Calculated properties

the aqueous cleavage of the Si-N bond of Si(NH2)3-N(SiH3)2 (a cluster model of silicon nitride) by water (helped by HF), 3 further explicit waters, etchant at 1 mol/L, associative path by B3LYP-D4/C-PCM (remark: this method missed its lab check; probably overstates the barrier, as another protonated group would leave first; ωB97M-V's Si-N barriers are far below those from measured etch rates) → free energy rise between the two structures that determine the ωB97M-V barrier (25 °C) 88.6 kJ mol⁻¹
bare Cu(111) versus amorphous Si3N4 with 4.3 NH2 and 4.3 NH per nm², initial uptake of MoF6 with no inhibitor, precursor at 10 Pa by transition-state theory on rev-vdW-DF2//r²SCAN+rVV10 (no better than guessing on published processes) (remark: this method missed its lab check on sticking probabilities; first steps on ideal surfaces, not a film's selectivity; one patch of a glass that a learned potential made; the limits are for a further step that takes 1 s or no time; the slab has a lower form; this approach missed its lab check on selectivity) → lower limit of the common logarithm of the Cu(111)-to-Si3N4 uptake-rate ratio at 250 °C -16.3, lower limit of the common logarithm of the Cu(111)-to-Si3N4 uptake-rate ratio at 400 °C -14.8, lower limit of the common logarithm of the Cu(111)-to-Si3N4 uptake-rate ratio at 550 °C -13.9, upper bound on log10 of the uptake-rate ratio, Cu(111) to Si3N4, at 250 °C -5.5, upper bound on log10 of the uptake-rate ratio, Cu(111) to Si3N4, at 400 °C -3.8, upper bound on log10 of the uptake-rate ratio, Cu(111) to Si3N4, at 550 °C -2.7
Ca-doped, O-deficient anatase TiO2 (1 Ca_Ti + 1 V_O in 12 f.u.), lowest-energy arrangement identified, zero stress, space group Cm (No. 8) by HSE06 on r²SCAN+rVV10 geometries (remark: not checked against measurements) → theoretical band gap 4.2 eV
Bi at the Σ7 symmetric tilt GB with (321) boundary plane and [-111] rotation axis in fcc Au, replacing gold 2.0 Å from the grain-boundary plane, one solute atom for every 0.95 nm² by DFT (r2SCAN) (remark: this method missed its lab check) → impurity segregation energy with respect to the substitutional position in bulk Au (negative = attractive) -0.46 eV
layered hexagonal (held flat) GaN with compensating vacancies on 2.08% of the cation sites and compensating vacancies on 2.08% of the N sites, relaxed lattice, Ga47N47 simulation cell by r²SCAN+rVV10 → mean net Bader charge of Ga 1.70 e, mean net Bader charge of N -1.70 e
Si (Fd-3m) with N on 1.56% of the Si sites (7.7×10²⁰ cm⁻³), periodic array of neutral dopants, at the undoped r2SCAN lattice, site symmetry 3m by DFT (r2SCAN) (remark: not checked against measurements; another form is close in energy, and other methods may prefer it) → average first-shell distance around nitrogen 2.173 Å, min. NN distance of N 1.853 Å, maximum nearest-neighbour distance of N 3.132 Å, N off-centering distance 0.57 Å, total moment μ_tot per dopant 1 μ_B, ⟨dNN⟩ of the replaced atom in the pure host 2.357 Å
HfF4 adsorbed on the hydroxylated α-Al2O3 (0001) surface (15.3 bridging OH nm⁻²), 0.73 intact molecules per nm² by r²SCAN+rVV10 (remark: not checked against measurements) → adsorbate binding energy Eb (more negative = stronger binding) -2.50 eV
a free-standing (101) film of 5 cation layers cut from tetragonal (P42/nmc) Hf0.5Zr0.5O2, indexed on a 3.6 × 3.6 × 5.2 Å cell, Hf and Zr in alternate planes, with 6 H2O taken up on each face per 45 Å² cell by r²SCAN+rVV10 (remark: not checked against measurements; some molecules are loosely bound and turn easily; sensitive to the arrangement of H) → mean d(M–O_3c) on the higher-E_vac face 2.08 Å, avg. O Bader charge (bound to 3 cations, higher-E_vac face) -1.29 e, mean d(M–O_4c) on the higher-E_vac face 2.24 Å, avg. O Bader charge (bound to 4 cations, higher-E_vac face) -1.33 e, avg. bond length of OH bound to 1 cation (higher-E_vac face) 2.13 Å, average Bader charge of OH bonded to 1 cation on the surface with the higher vacuum level -0.69 e
AlB2-type HfB2 by RPBE//rev-vdW-DF2 (remark: not checked against measurements) → ΔfH at T = 298 K within the harmonic approximation -0.989 eV/atom
gas-phase reaction MgF2 → MgF + F by ωB97M-V//PBE0-D3(BJ) (remark: not checked against measurements) → bond dissociation enthalpy, ΔH_298 580.0 kJ mol⁻¹, Gibbs free energy of reaction at 298 K and 1 bar 540 kJ mol⁻¹, Gibbs free energy of reaction at 500 K and 1 bar 513 kJ mol⁻¹, Gibbs free energy of reaction at 700 K and 1 bar 486 kJ mol⁻¹
TiI4(a) → TiI3(a) + I(a) on Ti5Si3(0001)-Si/Ti by harmonic transition-state theory on RPBE//rev-vdW-DF2 (remark: its magnetic state may differ from rev-vdW-DF2's; the program warned about an electronic state; the barrier may be far too high, as the path may not begin at the reactant's lowest pose; it probably has a faster way to split) → log10(k1/s⁻¹), forward step, T = 200 °C 8.4, log10(k1/s⁻¹), forward step, T = 300 °C 9.1, log10(k1/s⁻¹), forward step, T = 400 °C 9.6, lg(k_rev/s⁻¹) at 300 °C, site-normalised, unit coverages -11.5, log10 of the reaction probability per gas-surface collision at 300 °C 0.0
SiH2I2/TiSi(210) (Si termination, lattice parameters b < c < a) by r²SCAN+rVV10//rev-vdW-DF2 (remark: the same calculation in rev-vdW-DF2 missed its lab check; some starts fell apart, so it may be short-lived) → adsorption energy ΔE_ads (exothermic negative) -2.03 eV, E_form (ref. HI(g), SiH4(g), H2(g)) -3.44 eV
peroxide center from intrinsic hole trapping (q = +2) in amorphous indium-gallium-zinc oxide with a metal atom ratio of 1:3:6, on atoms within a few angstroms of one oxygen site at the valence band top, originally bonded to gallium at 1.86 Å, zinc at 1.92 Å and indium at 2.11 Å by HISS (remark: a learned potential made the glass; not checked against measurements, and a related check on crystals missed; a single hole may be bound too weakly; one site in one model; a lower form of another sort isn't counted) → effective U parameter (correlation energy) -0.31 eV
gas-phase dissociative electron attachment e⁻ + Ga(vinyl) → Ga + C2H3⁻ by r²SCAN-D4//ωB97X-D3(BJ) (remark: not checked against measurements) → thermochemical threshold at 0 K 2.39 eV
free pair of neutral sodium and chromium atoms, ΔE = E_pair − ΣE_atom, lowest electronic state identified by scalar-relativistic Hartree-Fock (remark: not checked against measurements) → interatomic potential at 1.6 Å 6.037 eV, interatomic potential at 1.8 Å 3.317 eV, interatomic potential at 2 Å 1.895 eV, interatomic potential at 2.2 Å 1.070 eV, interatomic potential at 2.4 Å 0.569 eV, interatomic potential at 2.6 Å 0.267 eV
polar Pca2₁ ZrO2 containing Al on 6.25% of cation sites together with compensating O-site vacancies on 1.56% of O sites, (001) film, +1% biaxial strain, one Zr30Al2O63 SQS by r²SCAN+rVV10 → ECN(Al) 4.9, average bond length lav of Al 1.893 Å, ECN(Zr) 6.4, average bond length lav of Zr 2.141 Å, ECN(O) 3.2, average bond length lav of O 2.121 Å
Ru(0001) (clean surface), reaction [C5H5N]* + Ru(tmm)(CO)3 → [C5H5N]Ru(tmm)(CO)2* + CO (Ru(tmm)(CO)3 = tricarbonyl(trimethylenemethane)ruthenium) at a full inhibitor layer of pyridine (bound by pyridine → pyridine*; 2.5 per nm²), A = 1.57 nm², P = 10 Pa by transition-state theory on r²SCAN+rVV10 (remark: not checked against measurements; an unconfirmed saddle; with estimated vibrations) → log₁₀ of the Arrhenius prefactor for the surface reaction starting from the adsorbed state, in s⁻¹, at 250 °C 12.5, log10 of the rate constant from the adsorbed state in s⁻¹ at 250 °C -3.2
HfF4 in its bulk form [C2/c], etch reaction HfF4(s) + 4 HI(g) → HfI4(g) + 4 HF(g) by RPBE//r²SCAN+rVV10 (remark: only r2SCAN+rVV10 has a lab check's verdict) → net reaction energy per atom removed 1.96 eV
excess Ag atom in non-crystalline W36Si14N50, inserted into the largest voids, then relaxed, average over sites by DFT (r2SCAN) (remark: this method missed its lab check; a learned potential made the glass; single hops understate the barrier to diffusion) → min Em (single hop) 1.21 eV, insertion energy at the transition state of the easiest hop, with respect to bulk Ag 2.33 eV
Σ33 (714)[11-2] symmetric tilt grain boundary in rock-salt TiN by DFT (r2SCAN) (remark: not checked against measurements) → work of separation 2.72 J/m^2
HCOOH adsorbed on Si(110)-(1×1)-H with monolayer H termination of the top Si atoms, coverage 0.80 per nm², reacted: CH3O2 (with H from the surface, on Si) by RPBE-D3//r²SCAN+rVV10 (remark: not checked against measurements; other products may be lower) → E_ads for reactive adsorption from the gas phase (negative if exothermic) -0.78 eV
electron-induced ion-pair dissociation of gaseous Sb(SiH3)2 into SiH3⁺ and Sb(SiH3)⁻ by ωB97M-V//ωB97X-D3(BJ) (remark: not checked against measurements) → thermochemical threshold at 0 K 8.71 eV
ZrAl [Cmcm], 0.2 at.% excess Al by r²SCAN + transition-state theory with r²SCAN vibrations (remark: this method missed its lab check on diffusion in compounds; a lower path may exist) → diffusion activation energy Q in the c direction at 300 °C for net transport of entire formula units (not tracer diffusion) 3.74 eV, log10 Dc of whole formula units (Dc in cm²/s, net transport along c, not tracer) at 100 °C -53.4, log10 Dc of whole formula units (Dc in cm²/s, net transport along c, not tracer) at 300 °C -36.1, log10 Dc of whole formula units (Dc in cm²/s, net transport along c, not tracer) at 400 °C -31.1, pre-exponential term of the formula-unit diffusion coefficient for net transport in the c direction (not a tracer diffusivity) 0.0006 cm²/s, diffusional activation volume, net transport of stoichiometric formula units rather than tracer, c direction 0.94 atomic volumes
reactant-side complex (gas-phase protolysis, CuCl + HI → CuI + HCl), in the singlet electronic state by ωB97X-D3(BJ) → r_H–Cl (bond formed during the reaction) 5.00 Å, MBO(H–Cl) for the bond formed during the reaction 0.00